## intermetallic YMg2Ni2 (I4/mmm)
r²SCAN results
ratio of absorption cross-section to particle volume for a small sphere suspended in water at wavelengths of 400 to 700 nm: 17 μm²/μm³
ratio of absorption cross-section to particle volume for a small sphere suspended in water at wavelengths of 700 to 1350 nm: 4.9 μm²/μm³

## Mo2P (P21/m)
r²SCAN results
ratio of absorption cross-section to particle volume for a small sphere suspended in water at wavelengths of 400 to 700 nm: 8.8 μm²/μm³
ratio of absorption cross-section to particle volume for a small sphere suspended in water at wavelengths of 700 to 1350 nm: 3.3 μm²/μm³

## TiVPd (P4/nmm)
r²SCAN results
ratio of absorption cross-section to particle volume for a small sphere suspended in water at wavelengths of 400 to 700 nm: 11 μm²/μm³
ratio of absorption cross-section to particle volume for a small sphere suspended in water at wavelengths of 700 to 1350 nm: 4.2 μm²/μm³

## YMg7Zn5 (Imm2)
r²SCAN results
ratio of absorption cross-section to particle volume for a small sphere suspended in water at wavelengths of 400 to 700 nm: 8.9 μm²/μm³
ratio of absorption cross-section to particle volume for a small sphere suspended in water at wavelengths of 700 to 1350 nm: 2.8 μm²/μm³

## erbium ruthenium germanide (ErRu2Ge2) (I4/mmm)
r²SCAN results
ratio of absorption cross-section to particle volume for a small sphere suspended in water at wavelengths of 400 to 700 nm: 17 μm²/μm³
ratio of absorption cross-section to particle volume for a small sphere suspended in water at wavelengths of 700 to 1350 nm: 8.2 μm²/μm³

## intermetallic Mg8Sn4Bi (Pm-3m)
r²SCAN results
ratio of absorption cross-section to particle volume for a small sphere suspended in water at wavelengths of 400 to 700 nm: 8.4 μm²/μm³
ratio of absorption cross-section to particle volume for a small sphere suspended in water at wavelengths of 700 to 1350 nm: 8.3 μm²/μm³

## Hf2IrIn (P4/mmm)
r²SCAN results
ratio of absorption cross-section to particle volume for a small sphere suspended in water at wavelengths of 400 to 700 nm: 12 μm²/μm³
ratio of absorption cross-section to particle volume for a small sphere suspended in water at wavelengths of 700 to 1350 nm: 4.4 μm²/μm³

## holmium osmium silicide (HoOs2Si2) (I4/mmm)
r²SCAN results
ratio of absorption cross-section to particle volume for a small sphere suspended in water at wavelengths of 400 to 700 nm: 19 μm²/μm³
ratio of absorption cross-section to particle volume for a small sphere suspended in water at wavelengths of 700 to 1350 nm: 8.3 μm²/μm³

## scandium aluminum silicide (Sc4Al3Si) (Pmm2)
r²SCAN results
ratio of absorption cross-section to particle volume for a small sphere suspended in water at wavelengths of 400 to 700 nm: 21 μm²/μm³
ratio of absorption cross-section to particle volume for a small sphere suspended in water at wavelengths of 700 to 1350 nm: 7.7 μm²/μm³

## barium copper silicide (BaCu4Si2) (I4/mcm)
r²SCAN results
ratio of absorption cross-section to particle volume for a small sphere suspended in water at wavelengths of 400 to 700 nm: 13 μm²/μm³
ratio of absorption cross-section to particle volume for a small sphere suspended in water at wavelengths of 700 to 1350 nm: 11 μm²/μm³

## rutile PdO2
r²SCAN results
ratio of absorption cross-section to particle volume for a small sphere suspended in water at wavelengths of 400 to 700 nm: 9.3 μm²/μm³
ratio of absorption cross-section to particle volume for a small sphere suspended in water at wavelengths of 700 to 1350 nm: 11 μm²/μm³

## CrMnCo2 (P4/mmm)
r²SCAN results
ratio of absorption cross-section to particle volume for a small sphere suspended in water at wavelengths of 400 to 700 nm: 9.3 μm²/μm³
ratio of absorption cross-section to particle volume for a small sphere suspended in water at wavelengths of 700 to 1350 nm: 3.2 μm²/μm³

## intermetallic Ta4Nb4Pt (I4/mmm)
r²SCAN results
ratio of absorption cross-section to particle volume for a small sphere suspended in water at wavelengths of 400 to 700 nm: 13 μm²/μm³
ratio of absorption cross-section to particle volume for a small sphere suspended in water at wavelengths of 700 to 1350 nm: 3.5 μm²/μm³

## nickel boride (Ni4B3) (Pnma)
r²SCAN results
ratio of absorption cross-section to particle volume for a small sphere suspended in water at wavelengths of 400 to 700 nm: 16 μm²/μm³
ratio of absorption cross-section to particle volume for a small sphere suspended in water at wavelengths of 700 to 1350 nm: 3.9 μm²/μm³

## intermetallic La2RhAu3Ga4 (P-4m2)
r²SCAN results
ratio of absorption cross-section to particle volume for a small sphere suspended in water at wavelengths of 400 to 700 nm: 22 μm²/μm³
ratio of absorption cross-section to particle volume for a small sphere suspended in water at wavelengths of 700 to 1350 nm: 5.7 μm²/μm³

## copper manganese oxide (CuMn2O6) (P-31m)
r²SCAN+U results
ratio of absorption cross-section to particle volume for a small sphere suspended in water at wavelengths of 400 to 700 nm: 13 μm²/μm³
ratio of absorption cross-section to particle volume for a small sphere suspended in water at wavelengths of 700 to 1350 nm: 6.4 μm²/μm³